Computed values

Crystal & Symmetry & Theory & Net magnetic moment [μB per atom] \\
\hline
HfTiNi$_2$Si$_2$ & Pmn2$_1$, no. 31 & PBE & 0.00 \\
GaRhI6 & F222 & r²SCAN+D4 & 0.00 \\